DFT results

Crystal, Space group, System, Theory, Remark, Result
low quartz (SiO2), -, ε_biax = +1% in the (0001) plane, Tersoff (force field), -, strain-induced change in total energy 0.894 meV per atom; average in-plane stress (tensile positive) 1.053 GPa
KScSTe, Pmm2, -, SCAN, doubtful, electron band mass 2.11 m_e